Relaxed structures from a DFT study of SiHCl3 adsorbed on Si-terminated NbSi2(10-12) precovered with 3.9 N(CH3)2 per nm²

They can include metastable forms and reference structures, such as a clean host or a free molecule. Learned potentials proposed many of the starting structures, and made any amorphous part.

A slab (C12Cl3H37N6Nb27Si61), relaxed in rev-vdW-DF2 with the first 45 atoms held:
146
Lattice="14.3393 0 0 -4.658 10.7008 0 0 0 27.5" pbc="T T F"
Si 10.837 1.617 6
Si 6.56 2.243 6.037
Si -0.275 5.184 6
Si 9.787 5.81 6.037
Si 2.952 8.751 6
Si -1.325 9.377 6.037
Si 13.782 0.504 6.487
Si 2.67 4.071 6.487
Si 5.897 7.638 6.487
Nb 8.364 0.541 6.881
Si 4.105 1.081 6.863
Nb 11.592 4.108 6.881
Si 7.332 4.648 6.863
Nb 0.479 7.674 6.881
Si 10.559 8.215 6.863
Nb 0.284 2.986 7.313
Nb 3.511 6.553 7.313
Nb 6.738 10.12 7.313
Nb 1.702 0.082 7.744
Nb 4.929 3.648 7.744
Nb 8.156 7.215 7.744
Si 9.119 3.031 7.763
Si -1.993 6.598 7.763
Si 1.234 10.165 7.763
Si 12.238 1.901 8.138
Si 1.126 5.468 8.138
Si 4.353 9.035 8.138
Si 6.803 2.023 8.588
Si 2.526 2.649 8.626
Si 10.03 5.59 8.588
Si 5.753 6.216 8.626
Si -1.082 9.157 8.588
Si 8.981 9.783 8.626
Si 9.748 0.911 9.076
Si -1.364 4.478 9.076
Si 1.863 8.045 9.076
Nb 4.331 0.947 9.47
Si 0.071 1.487 9.451
Nb 7.558 4.514 9.47
Si 3.298 5.054 9.451
Nb 10.785 8.081 9.47
Si 6.525 8.621 9.451
Nb 10.589 3.393 9.901
Nb -0.523 6.96 9.901
Nb 2.704 10.526 9.901
Nb 12.003 0.5 10.297
Si 5.088 3.444 10.304
Nb 0.888 4.062 10.297
Si 8.328 7.013 10.309
Nb 4.117 7.628 10.294
Si -2.805 10.555 10.3
Si 8.226 2.285 10.712
Si 11.445 5.848 10.725
Si 0.339 9.42 10.712
Si 1.718 6.613 11.122
Si 4.936 10.182 11.138
Si 12.837 3.054 11.196
Si 9.181 9.576 11.222
Si 2.696 2.456 11.278
Si 5.944 6.04 11.29
Si -2.174 8.455 11.734
Si 5.716 1.326 11.752
Si 8.982 4.886 11.752
Nb 0.321 1.367 12.011
Nb 3.561 4.972 11.984
Nb 6.785 8.538 11.982
Si 10.402 1.884 12.178
Si -0.701 5.452 12.182
Si 2.539 9.024 12.179
Nb 3.332 0.2 12.352
Nb 6.568 3.782 12.355
Nb 9.809 7.353 12.378
Si 12.229 0.31 12.884
Nb 7.958 0.826 12.891
Si 1.097 3.825 12.926
Nb 11.229 4.34 12.905
Si 4.374 7.424 12.922
Nb 0.077 7.963 12.881
Si -3.748 9.785 13.173
Si 4.099 2.757 13.274
Si 7.398 6.305 13.284
Si 1.835 6.212 13.492
Si 5.124 9.831 13.521
Si 8.802 3.232 13.579
Si -2.28 6.74 13.591
Si 0.933 10.323 13.575
Si 12.965 2.508 13.833
N 6.74 0.273 14.871
N 3.555 2.681 14.95
N 9.952 3.798 14.899
N -1.157 7.492 14.858
H 3.315 0.595 15.013
N 7.039 6.427 14.999
H 2.784 8.972 15.133
H -2.207 9.322 15.115
H 10.46 1.739 15.189
H 5.976 2.23 15.19
H 6.062 4.576 15.171
H -0.265 5.597 15.194
H 9.437 5.839 15.201
H 7.955 8.314 15.184
H 8.859 10.676 15.21
H 3.716 4.752 15.258
H 1.866 1.518 15.5
C 2.973 1.499 15.548
N 13.373 2.062 15.493
C -1.629 8.597 15.702
C 2.587 9.874 15.727
C 6.393 1.396 15.76
C 10.258 2.644 15.777
C 3.313 3.861 15.753
C 9.735 4.96 15.779
C 6.277 5.474 15.771
C -0.554 6.49 15.76
C 7.306 7.634 15.756
H 2.225 4.03 15.902
C 13.509 0.723 16.018
H 6.367 8.177 16.002
H 5.314 5.914 16.096
H -1.125 4.04 16.166
H 0.348 6.914 16.235
H -0.767 9.111 16.163
H 3.523 10.192 16.217
H 7.304 1.74 16.278
H 10.68 5.186 16.303
H 9.4 2.446 16.449
H 11.133 2.874 16.397
H 5.657 1.079 16.524
C -0.777 3.065 16.522
H 8.964 4.739 16.541
H -2.274 8.204 16.509
H 1.84 9.627 16.507
H 0.116 0.615 16.584
H 3.279 1.396 16.609
H -1.275 6.208 16.552
H 12.674 0.478 16.71
H 6.822 5.165 16.686
H 7.801 7.379 16.715
H 0.289 3.156 16.818
H 3.779 3.76 16.754
H 9.797 8.857 16.962
H 12.995 2.81 17.439
Si 9.957 8.812 18.427
Cl 10.498 6.918 18.992
Cl -2.921 10.129 19.003
Cl 8.198 9.307 19.345

A slab (C12Cl3H37N6Nb27Si61), relaxed in rev-vdW-DF2 with the first 45 atoms held:
146
Lattice="14.3393 0 0 -4.658 10.7008 0 0 0 27.5" pbc="T T F"
Si 10.837 1.617 6
Si 6.56 2.243 6.037
Si -0.275 5.184 6
Si 9.787 5.81 6.037
Si 2.952 8.751 6
Si -1.325 9.377 6.037
Si 13.782 0.504 6.487
Si 2.67 4.071 6.487
Si 5.897 7.638 6.487
Nb 8.364 0.541 6.881
Si 4.105 1.081 6.863
Nb 11.592 4.108 6.881
Si 7.332 4.648 6.863
Nb 0.479 7.674 6.881
Si 10.559 8.215 6.863
Nb 0.284 2.986 7.313
Nb 3.511 6.553 7.313
Nb 6.738 10.12 7.313
Nb 1.702 0.082 7.744
Nb 4.929 3.648 7.744
Nb 8.156 7.215 7.744
Si 9.119 3.031 7.763
Si -1.993 6.598 7.763
Si 1.234 10.165 7.763
Si 12.238 1.901 8.138
Si 1.126 5.468 8.138
Si 4.353 9.035 8.138
Si 6.803 2.023 8.588
Si 2.526 2.649 8.626
Si 10.03 5.59 8.588
Si 5.753 6.216 8.626
Si -1.082 9.157 8.588
Si 8.981 9.783 8.626
Si 9.748 0.911 9.076
Si -1.364 4.478 9.076
Si 1.863 8.045 9.076
Nb 4.331 0.947 9.47
Si 0.071 1.487 9.451
Nb 7.558 4.514 9.47
Si 3.298 5.054 9.451
Nb 10.785 8.081 9.47
Si 6.525 8.621 9.451
Nb 10.589 3.393 9.901
Nb -0.523 6.96 9.901
Nb 2.704 10.526 9.901
Nb 12.004 0.506 10.304
Si 5.073 3.422 10.299
Nb 0.889 4.072 10.304
Si 8.318 7.015 10.306
Nb 4.118 7.632 10.298
Si -2.797 10.555 10.308
Si 8.228 2.286 10.709
Si 11.453 5.849 10.725
Si 0.332 9.419 10.729
Si 4.937 10.184 11.135
Si 2.702 2.442 11.225
Si 12.827 3.063 11.198
Si 1.726 6.628 11.203
Si 9.173 9.583 11.206
Si 5.926 6.043 11.3
Si 5.711 1.319 11.718
Si 8.983 4.892 11.739
Si -2.138 8.46 11.73
Nb 0.314 1.381 12.012
Nb 3.546 4.945 12.009
Nb 6.785 8.548 11.98
Si 10.408 1.883 12.188
Si -0.715 5.451 12.21
Si 2.528 9.024 12.202
Nb 6.554 3.781 12.344
Nb 3.331 0.227 12.389
Nb 9.808 7.365 12.366
Si 12.249 0.342 12.912
Nb 7.948 0.846 12.879
Si 1.096 3.863 12.9
Nb 11.22 4.357 12.909
Si 4.34 7.417 12.933
Nb 0.109 7.938 12.898
Si 4.151 2.671 13.14
Si -3.751 9.783 13.137
Si 7.415 6.315 13.247
Si 5.117 9.845 13.516
Si 8.796 3.236 13.56
Si -2.3 6.793 13.581
Si 0.933 10.321 13.597
Si 13.06 2.633 13.842
Si 1.838 6.069 13.836
N 6.691 0.409 14.857
N 9.926 3.792 14.896
N -1.244 7.566 14.873
N 7.034 6.375 14.954
H -2.018 9.552 14.965
H 10.467 1.739 15.136
H 5.691 2.275 15.053
H 6.149 4.472 15.07
H 9.427 5.831 15.232
H 7.939 8.257 15.221
H 2.957 9.235 15.232
H 14.088 0.239 15.294
H 2.348 3.532 15.264
H -0.474 5.651 15.352
N -0.879 2.242 15.517
N 2.284 5.63 15.491
C 6.183 5.421 15.629
C -1.696 8.745 15.633
C 6.184 1.522 15.679
C 10.207 2.612 15.748
H 5.144 5.795 15.704
C 7.248 7.574 15.739
C 9.666 4.929 15.799
C 2.638 10.129 15.78
C -0.073 1.111 15.94
H 1.017 1.328 15.912
C -0.823 6.556 15.859
H 6.293 8.118 15.909
C 2.649 4.313 15.977
H 2.065 7.608 16.14
H 7.027 2.002 16.207
H -1.618 4.074 16.219
H 3.739 4.208 16.151
H -0.853 9.123 16.24
H -2.534 8.483 16.307
H 3.52 10.578 16.265
H 5.456 1.155 16.428
H 9.316 2.367 16.36
H 11.035 2.833 16.43
H 10.573 5.116 16.399
C -0.94 3.272 16.538
H 8.835 4.701 16.494
H -1.667 6.3 16.529
C 2.506 6.664 16.482
H -0.007 6.958 16.476
H 1.912 9.84 16.566
H 0.05 3.724 16.74
H 6.549 5.214 16.654
H 3.584 6.843 16.675
H 7.673 7.315 16.728
H 6.573 10.576 16.741
H 2.143 4.111 16.941
H -0.333 0.832 16.978
H 2.041 6.391 17.45
H 13.027 2.855 17.494
Si 6.457 10.306 18.19
Cl 4.905 9.016 18.545
Cl 8.189 9.475 18.896
Cl 10.758 1.354 19.196

A slab (C12Cl3H37N6Nb27Si61), relaxed in rev-vdW-DF2 with the first 45 atoms held:
146
Lattice="14.3393 0 0 -4.658 10.7008 0 0 0 27.5" pbc="T T F"
Si 10.837 1.617 6
Si 6.56 2.243 6.037
Si -0.275 5.184 6
Si 9.787 5.81 6.037
Si 2.952 8.751 6
Si -1.325 9.377 6.037
Si 13.782 0.504 6.487
Si 2.67 4.071 6.487
Si 5.897 7.638 6.487
Nb 8.364 0.541 6.881
Si 4.105 1.081 6.863
Nb 11.592 4.108 6.881
Si 7.332 4.648 6.863
Nb 0.479 7.674 6.881
Si 10.559 8.215 6.863
Nb 0.284 2.986 7.313
Nb 3.511 6.553 7.313
Nb 6.738 10.12 7.313
Nb 1.702 0.082 7.744
Nb 4.929 3.648 7.744
Nb 8.156 7.215 7.744
Si 9.119 3.031 7.763
Si -1.993 6.598 7.763
Si 1.234 10.165 7.763
Si 12.238 1.901 8.138
Si 1.126 5.468 8.138
Si 4.353 9.035 8.138
Si 6.803 2.023 8.588
Si 2.526 2.649 8.626
Si 10.03 5.59 8.588
Si 5.753 6.216 8.626
Si -1.082 9.157 8.588
Si 8.981 9.783 8.626
Si 9.748 0.911 9.076
Si -1.364 4.478 9.076
Si 1.863 8.045 9.076
Nb 4.331 0.947 9.47
Si 0.071 1.487 9.451
Nb 7.558 4.514 9.47
Si 3.298 5.054 9.451
Nb 10.785 8.081 9.47
Si 6.525 8.621 9.451
Nb 10.589 3.393 9.901
Nb -0.523 6.96 9.901
Nb 2.704 10.526 9.901
Nb 12.004 0.5 10.296
Si 5.089 3.444 10.305
Nb 0.889 4.061 10.298
Si 8.327 7.013 10.307
Nb 4.117 7.628 10.294
Si -2.804 10.556 10.3
Si 8.227 2.284 10.712
Si 11.444 5.849 10.72
Si 0.339 9.419 10.713
Si 1.718 6.613 11.127
Si 4.935 10.178 11.135
Si 12.838 3.052 11.192
Si 9.184 9.577 11.22
Si 2.697 2.455 11.283
Si 5.942 6.039 11.292
Si -2.18 8.46 11.735
Si 5.714 1.325 11.757
Si 8.979 4.885 11.755
Nb 0.324 1.364 12.01
Nb 3.559 4.972 11.987
Nb 6.786 8.539 11.981
Si 10.397 1.889 12.172
Si -0.705 5.457 12.177
Si 2.539 9.023 12.18
Nb 3.331 0.198 12.354
Nb 6.572 3.78 12.358
Nb 9.804 7.353 12.375
Si 12.234 0.337 12.882
Nb 7.959 0.827 12.893
Si 1.082 3.834 12.926
Nb 11.231 4.344 12.897
Si 4.378 7.435 12.921
Nb 0.072 7.963 12.884
Si -3.765 9.784 13.187
Si 4.106 2.757 13.27
Si 7.397 6.304 13.283
Si 1.84 6.22 13.502
Si 5.158 9.866 13.52
Si 8.812 3.228 13.59
Si -2.293 6.748 13.578
Si 0.937 10.32 13.576
Si 13.015 2.539 13.827
N 6.746 0.271 14.871
N 3.559 2.654 14.94
N 9.981 3.808 14.892
N -1.177 7.481 14.855
H 3.332 0.567 14.981
N 7.046 6.427 14.999
H -0.346 5.563 15.136
H 2.796 8.971 15.129
H -2.206 9.318 15.142
H 10.524 1.759 15.166
H 5.984 2.228 15.193
H 6.091 4.566 15.182
H 9.425 5.837 15.208
H 7.952 8.318 15.181
H 3.753 4.717 15.273
H 8.488 10.682 15.265
H 1.872 1.469 15.477
C 2.979 1.463 15.525
N -0.835 2.049 15.466
C -0.609 6.441 15.735
C 7.298 7.64 15.749
C -1.63 8.581 15.715
C 2.597 9.872 15.725
C 6.408 1.396 15.761
C 10.353 2.668 15.759
C 3.363 3.823 15.774
C 9.754 4.964 15.778
C 6.296 5.469 15.777
C 13.292 0.744 16.047
H 0.011 3.905 15.956
H 2.288 4 15.975
H 6.354 8.182 15.981
H 5.328 5.9 16.101
H 0.3 6.824 16.23
H -0.76 9.081 16.176
H 3.534 10.192 16.212
H 7.325 1.742 16.267
H 11.268 2.914 16.315
H 10.703 5.209 16.286
H 5.681 1.08 16.535
H 9.543 2.466 16.488
C -0.398 3.017 16.451
H -1.344 6.143 16.508
H -2.272 8.184 16.523
H 1.854 9.623 16.506
H -0.162 0.453 16.646
H 3.288 1.348 16.583
H 9.001 4.724 16.553
H 12.409 0.714 16.723
H 6.847 5.171 16.693
H 7.781 7.394 16.716
H 3.875 3.704 16.751
H 9.817 8.779 16.931
H 0.402 2.584 17.08
H -1.208 3.344 17.139
Si 9.958 8.793 18.398
Cl -2.93 10.136 18.94
Cl 10.496 6.924 19.045
Cl 8.187 9.325 19.272

A slab (C12Cl3H37N6Nb27Si61), relaxed in rev-vdW-DF2 with the first 45 atoms held:
146
Lattice="14.3393 0 0 -4.658 10.7008 0 0 0 27.5" pbc="T T F"
Si 10.837 1.617 6
Si 6.56 2.243 6.037
Si -0.275 5.184 6
Si 9.787 5.81 6.037
Si 2.952 8.751 6
Si -1.325 9.377 6.037
Si 13.782 0.504 6.487
Si 2.67 4.071 6.487
Si 5.897 7.638 6.487
Nb 8.364 0.541 6.881
Si 4.105 1.081 6.863
Nb 11.592 4.108 6.881
Si 7.332 4.648 6.863
Nb 0.479 7.674 6.881
Si 10.559 8.215 6.863
Nb 0.284 2.986 7.313
Nb 3.511 6.553 7.313
Nb 6.738 10.12 7.313
Nb 1.702 0.082 7.744
Nb 4.929 3.648 7.744
Nb 8.156 7.215 7.744
Si 9.119 3.031 7.763
Si -1.993 6.598 7.763
Si 1.234 10.165 7.763
Si 12.238 1.901 8.138
Si 1.126 5.468 8.138
Si 4.353 9.035 8.138
Si 6.803 2.023 8.588
Si 2.526 2.649 8.626
Si 10.03 5.59 8.588
Si 5.753 6.216 8.626
Si -1.082 9.157 8.588
Si 8.981 9.783 8.626
Si 9.748 0.911 9.076
Si -1.364 4.478 9.076
Si 1.863 8.045 9.076
Nb 4.331 0.947 9.47
Si 0.071 1.487 9.451
Nb 7.558 4.514 9.47
Si 3.298 5.054 9.451
Nb 10.785 8.081 9.47
Si 6.525 8.621 9.451
Nb 10.589 3.393 9.901
Nb -0.523 6.96 9.901
Nb 2.704 10.526 9.901
Nb 12.005 0.506 10.304
Si 5.073 3.421 10.299
Nb 0.889 4.072 10.302
Si 8.318 7.015 10.307
Nb 4.118 7.632 10.298
Si -2.796 10.555 10.309
Si 8.228 2.287 10.709
Si 11.452 5.849 10.725
Si 0.333 9.419 10.729
Si 4.937 10.182 11.131
Si 2.702 2.44 11.226
Si 12.826 3.062 11.198
Si 1.728 6.629 11.202
Si 9.172 9.583 11.207
Si 5.926 6.042 11.297
Si 5.71 1.318 11.72
Si 8.981 4.894 11.739
Si -2.138 8.458 11.729
Nb 0.313 1.381 12.013
Nb 3.546 4.944 12.009
Nb 6.785 8.548 11.981
Si 10.409 1.884 12.19
Si -0.715 5.451 12.207
Si 2.53 9.022 12.202
Nb 6.554 3.78 12.343
Nb 3.331 0.225 12.39
Nb 9.807 7.365 12.369
Si 12.254 0.351 12.916
Nb 7.948 0.847 12.879
Si 1.097 3.864 12.894
Nb 11.22 4.36 12.909
Si 4.347 7.421 12.932
Nb 0.109 7.936 12.897
Si 4.15 2.67 13.142
Si -3.749 9.782 13.136
Si 7.404 6.318 13.251
Si 5.135 9.87 13.511
Si 8.796 3.239 13.555
Si -2.3 6.793 13.582
Si 0.936 10.316 13.597
Si 1.836 6.066 13.833
Si 13.085 2.662 13.851
N 6.696 0.398 14.86
N 9.918 3.811 14.892
N -1.238 7.563 14.873
N 6.995 6.349 14.955
H -2.012 9.548 14.968
H 10.47 1.763 15.138
H 5.673 2.249 15.067
H 6.264 4.382 15.065
H 9.409 5.85 15.219
H 7.748 8.295 15.235
H 2.971 9.227 15.221
H -0.1 0.309 15.288
H 2.315 3.519 15.252
H -0.479 5.641 15.347
N -0.831 2.274 15.524
N 2.284 5.616 15.485
C 6.187 5.342 15.603
H 5.118 5.629 15.614
C -1.686 8.741 15.635
C 6.184 1.504 15.687
C 10.198 2.634 15.748
C 7.102 7.561 15.739
H 1.131 1.474 15.834
C 9.655 4.951 15.788
C 2.653 10.117 15.776
C 0.059 1.196 15.919
C -0.814 6.552 15.856
H 6.108 8.034 15.895
C 2.617 4.293 15.972
H 2.114 7.599 16.134
H 7.025 1.995 16.207
H -1.653 4.063 16.247
H 3.701 4.168 16.165
H -0.84 9.12 16.238
H -2.521 8.479 16.314
H 3.537 10.564 16.261
H 5.469 1.127 16.444
H 9.305 2.38 16.351
H 11.019 2.86 16.437
H 10.564 5.147 16.384
H 8.828 4.722 16.487
H -1.651 6.303 16.537
C 2.538 6.646 16.471
H 0.014 6.947 16.461
C -0.961 3.276 16.567
H 1.929 9.82 16.561
H 6.515 5.181 16.65
H 3.622 6.8 16.65
H 7.532 7.336 16.738
H 0.007 3.755 16.81
H 2.091 4.096 16.927
H -0.14 0.912 16.968
Cl 6.735 10.661 17.288
H 2.079 6.384 17.446
H 12.993 2.82 17.5
Cl 4.475 8.744 18.826
Si 6.303 9.647 19.003
H 7.332 8.619 19.254
Cl 10.916 0.261 20.571
